* amorphous HfO2 on amorphous InGa3Zn2O8, Hf atom (bonded to 6 O at 2.01 to 2.25 Å and 1 F at 2.20 Å; bonded to the added F; 0.2 Å into the amorphous HfO2 from the interface) at an O vacancy with added 2 F (charge +2; 1.5 Å into the amorphous HfO2 from the interface) in a stack: HSE06 ΔSCF (remark: atoms' shifts narrowly missed their lab check; one small model of the interface; includes a wider rearrangement of the stack; the frozen core made Hf's shifts 21% too large in test molecules) core-level Hf 4f binding-energy shift (relative to the same atom without the defect) 0.44 eV
* reaction Ru(Me-amd)2(CO)2* → Ru(CH3NC(CH3)NCH2)(Me-amd)(CO)2* + H* on Al-terminated RuAl(100) precovered with 14.9 Al per nm², 1.61 nm² cell, Me-amd: N,N'-dimethylacetamidinate: harmonic transition-state theory on RPBE//rev-vdW-DF2 (remark: the surface itself rearranges; the layer is metastable; may be too fast, as any rise to the separated fragments isn't counted) log10 of the reaction probability per collision from the gas (300 °C) -23.8
* amorphous In-Zn-O with In:Zn = 1:2, Zn atom (bonded to 4 O; 3.88 Å from the defect) at an O vacancy (charge 0; the missing O was bonded to 4 Zn; nearest metals Zn at 1.4 Å, Zn at 1.6 Å, Zn at 1.7 Å, Zn at 2.3 Å and Zn at 3.1 Å): HSE06 on r2SCAN geometries (remark: such values missed their lab check; a learned potential made the glass) quadrupole coupling C_Q of ⁶⁷Zn 34.2 MHz
* sinoite (disilicon dinitride oxide), C_N–P_Si, charge +1, spin 1/2, about C1 symmetry, nucleus: O with 1 P at 1.56 Å and 1 Si at 1.69 Å, 2.63 Å from the atom with the most spin: HSE06 hybrid DFT net p spin on the atom (in its PAW sphere) 0.023 electrons
* Si(111), with one OH on each top Si atom, band of the rock of CH3 bonded to Si (mixed with the antisymmetric Si-C stretch of CH3 bonded to Si; the 2nd highest in wavenumber of 3 such; 2 modes per cell) at the reacting site after the step O-H* + SiMe3(NMe2) → O-SiMe3* + HNMe2, 1.2 nm² cell: rev-vdW-DF2 (remark: not checked against measurements; an idealized termination; the product may have lower forms) infrared intensity (per cell, field normal to the surface) 0.8 km/mol
* CF2 adsorbed on a hydroxylated MgO(111) surface with a bridging OH density of 13.1 nm⁻², molecular adsorption, coverage 1.09 nm⁻²: r2SCAN+rVV10 (remark: at best metastable, as a reacted form is lower in r2SCAN+rVV10) net Bader charge on the adsorbate -0.24 e, vacuum level shift on adsorption 1.97 eV
* (110) MgF2 surface, ligand transfer F* + TiCl4 → Cl* + TiFCl3, which hands Cl to a top Mg atom (originally bonded to 5 F), 1.58 nm² surface cell: r2SCAN+rVV10 (remark: the ligand ends on another atom) Cl-Mg distance in the product between the atoms that were meant to bond 3.77 Å
* amorphous In-Ga oxide (In:Ga = 1:1), 12 O atoms (those within 4 Å of the defect) at an O vacancy (charge 0; the missing O was bonded to 3 In and 1 Ga; nearest metals In at 1.7 Å, Ga at 1.8 Å, In at 2.2 Å, In at 2.6 Å and Ga at 3.0 Å): r2SCAN meta-GGA (remark: not checked against measurements; a learned potential made the glass) mean initial-state O 1s binding-energy shift (relative to the same atoms without the defect) 0.05 eV
* HZO (Pc, monoclinic), C_O–H_i, O site, 2 Hf + 2 Zr neighbours at a mean 2.19 Å, net moment 1 μB at charge -2 and 0 μB at charge -3, metastable form at charge -2: HSE06 + one-dimensional multiphonon theory (remark: one charge is never the lowest (negative U); the host also self-traps holes; from an extrapolated curve; other routes probably dominate; such values missed their lab check badly, and real capture can be far faster) direct multiphonon capture cross-section at 300 K (hole capture at charge -3) 1.7e-24 cm², direct multiphonon capture cross-section at 450 K (hole capture at charge -3) 2.4e-23 cm², direct multiphonon capture coefficient at 300 K (hole capture at charge -3) 1.3e-17 cm³/s, activation energy of the capture cross-section near 300 K (hole capture at charge -3) 0.13 eV
* amorphous In-Ga-O with In:Ga = 1:5, Ga atom (bonded to 5 O; 3.76 Å from the defect) at interstitial H (charge -1; as H on metal; nearest metals Ga at 1.7 Å, Ga at 1.8 Å, Ga at 2.7 Å, Ga at 3.2 Å and Ga at 3.2 Å): HSE06 on r2SCAN geometries (remark: such values missed their lab check; a learned potential made the glass; usually not the lowest form at this charge) quadrupole coupling C_Q of ⁷¹Ga 10.7 MHz
* HfSiO4 (I41/amd), Y on Hf's site next to interstitial H, charge +1, spin 1/2, about C1 symmetry, nucleus: Hf with 8 O at 2.05 to 2.30 Å, 2.18 Å from the atom with the most spin: DD-PBE0 on HSE06 geometries (remark: the isotropic part lacks core polarization) isotropic ¹⁷⁷Hf hyperfine coupling a -17.7 MHz, axial ¹⁷⁷Hf hyperfine coupling b (A∥ = a + 2b) -0.73 MHz
* gaseous WCp(CO)2, name: dicarbonyl(cyclopentadienyl)tungsten: G0W0@ωB97X-D3(BJ)//ωB97X-D3(BJ) (remark: not checked against measurements; a ground state's spin is unsure) binding energy of occupied level 13 (counted from the highest, with levels of like energy grouped) 14.9 eV, binding energy of occupied level 14 (counted from the highest, with levels of like energy grouped) 15.0 eV, binding energy of occupied level 15 (counted from the highest, with levels of like energy grouped) 15.0 eV, binding energy of occupied level 16 (counted from the highest, with levels of like energy grouped) 15.3 eV, binding energy of occupied level 17 (counted from the highest, with levels of like energy grouped) 15.6 eV, binding energy of occupied level 18 (counted from the highest, with levels of like energy grouped) 18.0 eV
* uncovered (111) face of copper, C atom (in C4H10AlO; bonded to 3 H and Al) of the adsorbed product of the step AlMe2(OiPr) → AlMe(OiPr)* + Me*, θ = 1.14 nm⁻²: RPBE ΔSCF on r2SCAN+rVV10 geometries (remark: its lab check passed, but had no case like this; the product may have lower forms; the hole is probably overscreened in this small cell) core-level C 1s binding energy (from the Fermi level, calibrated to one measured line) 283.73 eV
* Cu replacing Si at the (103)[010] STGB in C11b WSi2, solute concentration at the boundary of 1 atom/1.00 nm²: RPBE (remark: not checked against measurements) segregation energy from a substitutional site in bulk WSi2 (negative if bound) (most stable site) -0.72 eV
* W/o-HfO2/W stack in short circuit ((001)-oriented Pca2_1 film, (110)-oriented metal), 8 cation planes thick, bcc W strained to fit the film, abrupt single-domain model, polarization counted from cubic fluorite, with 1/2 O removed and 1/2 N added for each outermost cation at its top interface, polarized away from the top interface: HSE06 band edges on the r2SCAN+rVV10 line-up (remark: this method missed its lab check) electron barrier (interface that the polarization points away from) 2.22 eV, electron barrier (interface that the polarization points toward) 2.78 eV, hole barrier (interface that the polarization points away from) 3.94 eV, hole barrier (interface that the polarization points toward) 3.39 eV
* TiSi (Pnma), Ru on Si's site, rich limits set by the pure elements or spontaneous vacancies, ignoring other compounds: RPBE on r2SCAN geometries (remark: not checked against measurements) solution energy (Ti-rich, Ru from bulk Ru) -0.03 eV, solution energy (Si-rich, Ru from bulk Ru) 1.45 eV
* SiH3CH3* → CH3* + SiH3* on the (111) face of NiSi, Ni/Si-terminated, with 6.9 Cl nm⁻² preadsorbed, surface cell area 1.16 nm²: RPBE//rev-vdW-DF2 (remark: the barrier may be too high, as the path starts above the reactants' lowest state; the saddle has no imaginary mode on a rigid slab; the layer rearranges into a higher form than its reference, and a lower one may exist; the clean surface was searched harder than the layer; it binds differently on the clean surface) energy of the transition state less that on the clean surface, both relative to the gas 1.30 eV
* a free-standing (210) film of 4 cation layers cut from brookite (Pbca) TiO2, indexed on a 9.2 × 5.4 × 5.1 Å cell, with 4 H2O taken up on each face per 73 Å² cell: one-shot HSE06 on r2SCAN+rVV10 orbitals and geometries (remark: not checked against measurements; sensitive to the arrangement of H) change in ionisation energy from the bare film (from the bulk band edge, mean of both faces) -0.33 eV
* In-vacancy defect near the Al2O3–In0.5Ga0.5As(001) (cation-terminated) interface, 6.4 Å into the In0.5Ga0.5As from interface 2, the lower cation-terminated (001) face of In0.5Ga0.5As against Al2O3, at a site bonded to 4 As: HSE06 hybrid DFT (remark: one site in one model; the defect moves or rebonds away from this site; this method missed its lab check) isotropic Ga-69 hyperfine coupling of the atom with the most spin (charge state 0) 814.9 MHz
* HCOOH* → HCOO* + H* on Mo(110) already carrying 1.7 × 10¹⁴ C6H6/cm², surface cell area 1.75 nm²: r2SCAN+rVV10//rev-vdW-DF2 (remark: the same calculation in rev-vdW-DF2 missed its lab check on clean surfaces' barriers) activation barrier from the adsorbed reactant 0.51 eV, reverse activation barrier from the separately adsorbed products 1.82 eV
* gaseous AlMe2(NHtBu), name: (tert-butylamido)dimethylaluminium: G0W0@ωB97X-D3(BJ)//ωB97X-D3(BJ) (remark: not checked against measurements) binding energy of occupied level 14 (counted from the highest, with levels of like energy grouped) 22.3 eV, binding energy of occupied level 15 (counted from the highest, with levels of like energy grouped) 23.9 eV, binding energy of occupied level 16 (counted from the highest, with levels of like energy grouped) 27.1 eV
* monoclinic HfO2(010) sandwiched between TiN(001) electrodes, N atom (bonded to 6 Ti at 2.08 to 2.20 Å; 3.0 Å from the defect's centre; 2.1 Å into the electrode from the electrode's outer plane) at an N vacancy (4.2 Å into the electrode from the electrode's outer plane) in a stack: LAK ΔSCF on r2SCAN geometries (remark: atoms' shifts narrowly missed their lab check; one small model of the interface; the stack has a lower, rebuilt form) core-level N 1s binding-energy shift (relative to the same atom without the defect) 0.12 eV
* amorphous In-Ga-Zn-O (In:Ga:Zn = 1:2:1), O atom (bonded to 1 In, 1 Ga and 2 Zn at 1.92 to 2.15 Å), defect-free quenched configuration #6: HSE06 on r2SCAN geometries (remark: such values missed their lab check; a learned potential made the glass; the sign means little, as η is near 1) quadrupole coupling C_Q of ¹⁷O 2.99 MHz
* vacancy-compensated Gd-doped Hf0.5Zr0.5O2 in the antipolar Pbca structure, 12.5% Gd on cation sites, 3.12% V_O on O sites, in-plane lattice fixed to the polar phase's (001) plane at +2% biaxial strain, most stable orientation of this phase, one Hf14Zr14Gd4O62 special quasirandom structure: r2SCAN+rVV10 mean Bader charge of Gd 2.21 e, mean Bader charge of Hf 2.72 e, mean Bader charge of Zr 2.68 e, mean Bader charge of O -1.36 e
* Eu-substituted polar orthorhombic HfO2 with Eu on 18.8% of cation sites and 4.69% of the O sites vacant to compensate it, cell and ions relaxed to zero stress, single Hf26Eu6O61 SQS cell: HSE06 hybrid DFT (remark: the polar phase is strongly distorted; a more distorted form of the stress-free polar phase is lower) mean static permittivity (at fixed strain) 25.5, static permittivity along the long axis a (at fixed strain) 22.9, static permittivity along b (at fixed strain) 23.5, static permittivity along the polar axis c (at fixed strain) 30.0
* interstitial O near the interface of SiO2 on Si0.5Ge0.5(001) strained to Si, 0.1 Å into the Si0.5Ge0.5 from interface 1, bonded to 2 Si at charge 0, bonded to 2 Si at charge -2: r2SCAN meta-GGA (remark: one site in one model; one charge is only metastable; its rebonding leaves an atom further out short of a bond; the same calculation in HSE06 missed its lab check) transition level above valence band of Si0.5Ge0.5 (0/-1) 2.78 eV, transition level above valence band of Si0.5Ge0.5 (0/-2) 1.50 eV
* gas-phase WOF4 + Al(CH3)2Cl ligand-exchange product complex before dissociation into WOClF3 and Al(CH3)2F, spin singlet: PW6B95-D3(BJ)//ωB97X-D3(BJ) (ωB97X-V for some structures) (remark: not checked against measurements) enthalpy at 298 K relative to the separated reactants -123.8 kJ/mol
* aqueous-phase attack of H2O on the oxide of SiGe (modeled by the Ge(OH)3-OSiH3 cluster) with rupture of the Ge–O bond, associative route in pure H₂O, 4 explicit waters in addition to the reactants: LC-ωPBE-D3(BJ)/SMD//B3LYP-D4 (remark: this method missed its lab check) Gibbs energy barrier at 25 °C (largest rise from the reactants or any minimum reached first) 56.7 kJ/mol, log10 of the Eyring rate per bond in s⁻¹ (25 °C, in pure water) 2.9
* aqueous oxidation of the Ge-H bond of Ge(SiH3)3-H (a SiGe cluster model) by H2O2 with F⁻, 3 more explicit waters, c(etchant) = 1 mol/L, etchant preassembled, oxidation in one step: LC-ωPBE-D3(BJ)/SMD//B3LYP-D4 (remark: this method missed its lab check) Gibbs energy of the reactant complex relative to the separated reactants (25 °C) 18.6 kJ/mol, Gibbs energy of the transition state relative to the separated reactants (Ge-O forms, H-O forms, Ge-H breaks, O-O breaks and H transfer, 25 °C) 181.2 kJ/mol, Gibbs energy of the product complex relative to the separated reactants (25 °C) -324.6 kJ/mol
* Ca-Ge co-doped h-BN-like AlN (16.7% Ca, 16.7% Ge of cation sites), constrained to be planar, cell and ions relaxed to zero stress, single Al32Ca8Ge8N48 SQS cell: r2SCAN meta-GGA (remark: not checked against measurements) energy relative to the wurtzite phase 309.5 meV per formula unit
* aqueous cleavage of the Si-C bond of Si(OH)2F-CH2SiH3 (a cluster model of SiC or SiCO) by F⁻ with NH4⁺, with 3 extra water molecules treated explicitly, 1 mol L⁻¹ preassembled etchant, via an associative pathway: r2SCAN-D4/SMD//B3LYP-D4 (remark: this method missed its lab check) Gibbs energy barrier at 25 °C (largest rise from the reactants or any minimum reached first) 139.2 kJ/mol, log10 of the Eyring rate per bond in s⁻¹ (25 °C, 1 mol/L of preassociated etchant) -11.6
* gas-phase dissociation FeCpEt(CO)2 → FeCp(CO)2 + C2H5: PBE0-D3(BJ)//ωB97X-D3(BJ) (remark: not checked against measurements) bond dissociation energy at 0 K 1.52 eV